When Sc2O2Se [P-3m1] ([0001] axis strained uniaxially by -1%) is calculated with SevenNet-l3i5 (machine-learned potential) (remark: without LO-TO splitting), the highest Γ-point phonon frequency is 490 cm^-1.